compound	case	method	remark	result
SiH3/Mo(321)	1.11 nm² cell	RPBE//rev-vdW-DF2	at best metastable in rev-vdW-DF2	integral formation energy per adsorbate at 3.6 nm⁻², SiH4(g)/H2(g) references -1.72 eV; integral formation energy per adsorbate at 4.5 nm⁻², SiH4(g)/H2(g) references -1.66 eV; integral formation energy per adsorbate at 5.4 nm⁻², SiH4(g)/H2(g) references -1.56 eV; integral formation energy per adsorbate at 6.3 nm⁻², SiH4(g)/H2(g) references -1.45 eV
BH/Ru(0001)	1.02 nm² cell	rev-vdW-DF2	lies above a mixture of thinner and denser layers in rev-vdW-DF2	integral formation energy per adsorbate at 3.9 nm⁻², BH3(g)/H2(g) references -1.94 eV; integral formation energy per adsorbate at 9.8 nm⁻², BH3(g)/H2(g) references -1.93 eV
SiH3 adsorbed on Ni/Si-terminated NiSi(111)	1.16 nm² cell	rev-vdW-DF2	not checked against measurements	integral formation energy per adsorbate at 6.9 nm⁻², SiH4(g)/H2(g) references -0.47 eV; integral formation energy per adsorbate at 7.8 nm⁻², SiH4(g)/H2(g) references -0.38 eV; integral formation energy per adsorbate at 8.6 nm⁻², SiH4(g)/H2(g) references -0.17 eV; integral formation energy per adsorbate at 10.4 nm⁻², SiH4(g)/H2(g) references 0.27 eV
an adlayer of atomic C on Sc/Si-terminated ScSi(010) (axes c < a < b)	1.16 nm² cell	RPBE//rev-vdW-DF2	not checked against measurements; the surface itself rearranges; may be far too high, as forms that rebuild the surface were set aside	integral formation energy per adsorbate at 10.3 nm⁻², CH4(g)/H2(g) references 2.44 eV
atomic hydrogen adsorbed as a layer on Al/Ir-terminated IrAl(110)	1.02 nm² cell	rev-vdW-DF2	not checked against measurements	E_f per adsorbate at 1.0 nm⁻² (average, referenced to H2(g)) -0.62 eV; E_f per adsorbate at 3.9 nm⁻² (average, referenced to H2(g)) -0.68 eV; E_f per adsorbate at 5.9 nm⁻² (average, referenced to H2(g)) -0.66 eV; E_f per adsorbate at 7.8 nm⁻² (average, referenced to H2(g)) -0.64 eV; E_f per adsorbate at 11.7 nm⁻² (average, referenced to H2(g)) -0.60 eV; E_f per adsorbate at 13.7 nm⁻² (average, referenced to H2(g)) -0.58 eV
CH3C adsorbed on Al/Rh-terminated RhAl(110)	1.01 nm² cell	RPBE//rev-vdW-DF2	not checked against measurements	integral formation energy per adsorbate at 7.9 nm⁻², CH4(g)/H2(g) references 3.37 eV; integral formation energy per adsorbate at 8.9 nm⁻², CH4(g)/H2(g) references 3.54 eV; integral formation energy per adsorbate at 9.9 nm⁻², CH4(g)/H2(g) references 3.67 eV
atomic Mo adlayer on Si-terminated tetragonal MoSi2(112)	1.24 nm² cell	r2SCAN+rVV10//rev-vdW-DF2	not checked against measurements; at best metastable in rev-vdW-DF2; lies above a mixture of thinner and denser layers in rev-vdW-DF2; may be far too high, as forms that rebuild the surface were set aside	ΔEf per adsorbate at 11.3 nm^-2 vs. Mo(s), mean 0.68 eV
C5H5 adsorbate layer on CoSi(100) terminated by both Co and Si	1.56 nm² cell	rev-vdW-DF2	not checked against measurements; lies above a mixture of thinner and denser layers in rev-vdW-DF2	integral formation energy per adsorbate at 3.2 nm⁻², CH4(g)/H2(g) references 5.19 eV
an adlayer of atomic Cl on Si-terminated PtSi(011) (axes b < a < c)	1.58 nm² cell	optB88-vdW//rev-vdW-DF2	not checked against measurements; the surface itself rearranges; lies above a mixture of thinner and denser layers in rev-vdW-DF2	E_f per adsorbate at 8.9 nm⁻² (average, referenced to Cl2(g)) -1.84 eV
adsorbed CH3CH(CH2)CH3 on the Al-terminated (001) surface of θ-CuAl2	1.46 nm² cell	optB88-vdW//rev-vdW-DF2	not checked against measurements; the surface itself rearranges	integral formation energy per adsorbate at 3.4 nm⁻², CH4(g)/H2(g) references 1.74 eV; integral formation energy per adsorbate at 4.1 nm⁻², CH4(g)/H2(g) references 1.73 eV; integral formation energy per adsorbate at 4.8 nm⁻², CH4(g)/H2(g) references 1.94 eV; integral formation energy per adsorbate at 5.5 nm⁻², CH4(g)/H2(g) references 2.17 eV
CH/Ni(111)	0.85 nm² cell	r2SCAN+rVV10//rev-vdW-DF2	not checked against measurements	integral formation energy per adsorbate at 15.3 nm⁻², CH4(g)/H2(g) references 1.68 eV
an adlayer of OH on Co(0001)	0.85 nm² cell	rev-vdW-DF2	not checked against measurements	integral formation energy per adsorbate at 1.2 nm⁻², H2O(g)/H2(g) references -0.57 eV; integral formation energy per adsorbate at 4.7 nm⁻², H2O(g)/H2(g) references -0.45 eV; integral formation energy per adsorbate at 7.1 nm⁻², H2O(g)/H2(g) references -0.39 eV; integral formation energy per adsorbate at 9.4 nm⁻², H2O(g)/H2(g) references -0.36 eV
atomic chlorine adsorbed as a layer on N/Ti-terminated TiN(100)	1.07 nm² cell	rev-vdW-DF2	not checked against measurements	E_f per adsorbate at 0.9 nm⁻² (average, referenced to Cl2(g)) -2.54 eV; E_f per adsorbate at 3.7 nm⁻² (average, referenced to Cl2(g)) -2.37 eV; E_f per adsorbate at 5.6 nm⁻² (average, referenced to Cl2(g)) -2.27 eV; E_f per adsorbate at 7.5 nm⁻² (average, referenced to Cl2(g)) -2.13 eV; E_f per adsorbate at 9.3 nm⁻² (average, referenced to Cl2(g)) -1.96 eV; E_f per adsorbate at 11.2 nm⁻² (average, referenced to Cl2(g)) -1.79 eV
adlayer of atomic C on Al-terminated γ-TiAl(110)	1.37 nm² cell	RPBE//rev-vdW-DF2	not checked against measurements; the surface itself rearranges; lies above a mixture of thinner and denser layers in rev-vdW-DF2	integral formation energy per adsorbate at 4.4 nm⁻², CH4(g)/H2(g) references 1.81 eV; integral formation energy per adsorbate at 6.6 nm⁻², CH4(g)/H2(g) references 1.83 eV
layer of adsorbed SiF on Si-terminated C49 TiSi2(021) (lattice parameters a < c < b)	1.36 nm² cell	optB88-vdW//rev-vdW-DF2	not checked against measurements; the surface itself rearranges	adlayer formation energy per adsorbate at 5.9 nm⁻², from HF(g), SiH4(g) and H2(g) -1.41 eV; adlayer formation energy per adsorbate at 7.4 nm⁻², from HF(g), SiH4(g) and H2(g) -1.36 eV; adlayer formation energy per adsorbate at 9.6 nm⁻², from HF(g), SiH4(g) and H2(g) -1.32 eV
an adlayer of NH on Si-terminated ZrSi2(021) (axes c < a < b)	0.92 nm² cell	r2SCAN+rVV10//rev-vdW-DF2	not checked against measurements; the surface itself rearranges; at best metastable in rev-vdW-DF2; may be far too high, as forms that rebuild the surface were set aside	integral formation energy per adsorbate at 17.5 nm⁻², NH3(g)/H2(g) references -0.24 eV
adlayer of RhCp on Rh(111)	1.01 nm² cell	RPBE//rev-vdW-DF2	not checked against measurements	mean energy of formation per adsorbate from Rh(s), CH4(g) and H2(g) at 1.0 per nm² 6.22 eV; mean energy of formation per adsorbate from Rh(s), CH4(g) and H2(g) at 2.0 per nm² 6.46 eV; mean energy of formation per adsorbate from Rh(s), CH4(g) and H2(g) at 3.0 per nm² 6.62 eV; mean energy of formation per adsorbate from Rh(s), CH4(g) and H2(g) at 4.0 per nm² 6.85 eV
an adlayer of atomic Cl on Si-terminated tetragonal WSi2(112)	1.24 nm² cell	rev-vdW-DF2	not checked against measurements; the surface itself rearranges	E_f per adsorbate at 6.4 nm⁻² (average, referenced to Cl2(g)) -2.11 eV; E_f per adsorbate at 8.0 nm⁻² (average, referenced to Cl2(g)) -1.95 eV; E_f per adsorbate at 9.6 nm⁻² (average, referenced to Cl2(g)) -1.83 eV; E_f per adsorbate at 10.5 nm⁻² (average, referenced to Cl2(g)) -1.75 eV
C5H5 adsorbate layer on CoSi2(110) terminated by both Co and Si	1.62 nm² cell	optB88-vdW//rev-vdW-DF2	not checked against measurements	integral formation energy per adsorbate at 0.6 nm⁻², CH4(g)/H2(g) references 5.13 eV; integral formation energy per adsorbate at 1.2 nm⁻², CH4(g)/H2(g) references 4.91 eV; integral formation energy per adsorbate at 1.9 nm⁻², CH4(g)/H2(g) references 5.01 eV; integral formation energy per adsorbate at 2.5 nm⁻², CH4(g)/H2(g) references 5.14 eV; integral formation energy per adsorbate at 3.7 nm⁻², CH4(g)/H2(g) references 5.49 eV; integral formation energy per adsorbate at 4.9 nm⁻², CH4(g)/H2(g) references 5.81 eV
Al3Ta(110)-Al surface carrying an atomic H adlayer	1.4 nm² cell	r2SCAN+rVV10//rev-vdW-DF2	not checked against measurements; lies above a mixture of thinner and denser layers in rev-vdW-DF2	E_f per adsorbate at 4.3 nm⁻² (average, referenced to H2(g)) -0.15 eV
adsorbed SiCl on Si-terminated IrSi(011), with lattice axes ordered b < a < c	1.57 nm² cell	RPBE//rev-vdW-DF2	not checked against measurements; at best metastable in rev-vdW-DF2	adlayer formation energy per adsorbate at 8.9 nm⁻², from SiH4(g), HCl(g) and H2(g) -0.88 eV
an adlayer of atomic N on Ru/Si-terminated CsCl-type RuSi(110)	0.97 nm² cell	optB88-vdW//rev-vdW-DF2	not checked against measurements; lies above a mixture of thinner and denser layers in rev-vdW-DF2	E_f per adsorbate at 4.1 nm⁻² (average, referenced to N2(g)) -0.05 eV
N,N'-dimethylacetamidinate (Me-amd) adlayer on Al/Ni-terminated NiAl(110)	1.64 nm² cell, Me-amd: N,N'-dimethylacetamidinate	rev-vdW-DF2	not checked against measurements; a forced packing, past saturation	adlayer formation energy per adsorbate at 4.3 nm⁻², from CH4(g), NH3(g) and H2(g) 4.02 eV
δ-Ni2Si(100) slab (cell axes b < a < c) with Ni termination and a CN adsorbate layer	1.05 nm² cell	rev-vdW-DF2	not checked against measurements; the surface itself rearranges; at best metastable in rev-vdW-DF2; may be far too high, as forms that rebuild the surface were set aside	adlayer formation energy per adsorbate at 11.5 nm⁻², from CH4(g), NH3(g) and H2(g) 3.17 eV
an adlayer of CoCp on Al/Co-terminated CoAl(110)	1.6 nm² cell	optB88-vdW//rev-vdW-DF2	not checked against measurements; a forced packing, past saturation; the program warned about an electronic state	mean energy of formation per adsorbate from Co(s), CH4(g) and H2(g) at 5.0 per nm² 5.91 eV
CH adlayer on Si-terminated NbSi2(10-12)	1.53 nm² cell	r2SCAN+rVV10//rev-vdW-DF2	not checked against measurements; the surface itself rearranges; at best metastable in rev-vdW-DF2; a forced packing, past saturation	integral formation energy per adsorbate at 11.7 nm⁻², CH4(g)/H2(g) references 1.83 eV
CH2CHCH2 adlayer on Si-terminated NiSi2(111)	1.15 nm² cell	r2SCAN+rVV10//rev-vdW-DF2	not checked against measurements; the surface itself rearranges	integral formation energy per adsorbate at 2.6 nm⁻², CH4(g)/H2(g) references 2.58 eV; integral formation energy per adsorbate at 3.5 nm⁻², CH4(g)/H2(g) references 2.62 eV; integral formation energy per adsorbate at 4.3 nm⁻², CH4(g)/H2(g) references 2.72 eV; integral formation energy per adsorbate at 5.2 nm⁻², CH4(g)/H2(g) references 2.84 eV
Al(CH3)/Pt(111)	1.29 nm² cell	r2SCAN+rVV10//rev-vdW-DF2	not checked against measurements	mean energy of formation per adsorbate from Al(s), CH4(g) and H2(g) at 9.3 per nm² -1.66 eV; mean energy of formation per adsorbate from Al(s), CH4(g) and H2(g) at 10.1 per nm² -1.51 eV
NH2 adlayer on Si-terminated TaSi2(10-12)	1.53 nm² cell	optB88-vdW//rev-vdW-DF2	not checked against measurements; the surface itself rearranges; lies above a mixture of thinner and denser layers in rev-vdW-DF2	integral formation energy per adsorbate at 13.8 nm⁻², NH3(g)/H2(g) references -0.44 eV
an adlayer of CH3C on Si-terminated Mo3Si(110)	1.35 nm² cell	optB88-vdW//rev-vdW-DF2	not checked against measurements	integral formation energy per adsorbate at 9.6 nm⁻², CH4(g)/H2(g) references 2.28 eV; integral formation energy per adsorbate at 10.3 nm⁻², CH4(g)/H2(g) references 2.43 eV; integral formation energy per adsorbate at 11.8 nm⁻², CH4(g)/H2(g) references 2.71 eV
an adlayer of atomic H on Ir(211)	1.09 nm² cell	RPBE//rev-vdW-DF2	-	E_f per adsorbate at 16.4 nm⁻² (average, referenced to H2(g)) -0.37 eV; E_f per adsorbate at 20.1 nm⁻² (average, referenced to H2(g)) -0.34 eV; E_f per adsorbate at 21.9 nm⁻² (average, referenced to H2(g)) -0.33 eV; E_f per adsorbate at 23.8 nm⁻² (average, referenced to H2(g)) -0.30 eV
atomic fluorine adsorbed as a layer on Si/Ti-terminated Ti5Si3(0001)	1.44 nm² cell	r2SCAN+rVV10//rev-vdW-DF2	not checked against measurements; run without spin, with rev-vdW-DF2's change with spin added	E_f per adsorbate at 4.2 nm⁻² (average, referenced to F2(g)) -5.02 eV; E_f per adsorbate at 6.3 nm⁻² (average, referenced to F2(g)) -4.75 eV; E_f per adsorbate at 8.3 nm⁻² (average, referenced to F2(g)) -4.53 eV